According to rev-vdW-DF2, the conversion of adsorbed NH3 to adsorbed NH2 plus adsorbed hydrogen on Ru(10-15) covered beforehand by 0.6 p-cymene per nm² (1.69 nm² cell, cymene: p-cymene) (remark: the barrier may be too high, as the path starts above the reactants' lowest state; the search may have missed a lower arrangement of the layer) has a N-H distance in the transition state (breaking bond) of 1.40 Å, a magnitude of the transition state's imaginary frequency (rigid slab) of 1171 cm-1, a net Bader charge on the adsorbate in the transition state of -0.14 e and a zero-point correction to the forward barrier of -0.17 eV.

According to rev-vdW-DF2, the bond-breaking step that turns adsorbed Hf(NH2)Br4 into adsorbed Hf(NH)Br4 plus hydrogen adatom on Hf/N-terminated HfN(100) has a N-H distance in the transition state (breaking bond) of 1.43 Å, a magnitude of the transition state's imaginary frequency (rigid slab) of 1392 cm-1, a net Bader charge on the adsorbate in the transition state of -1.06 e and a zero-point correction to the forward barrier of -0.15 eV.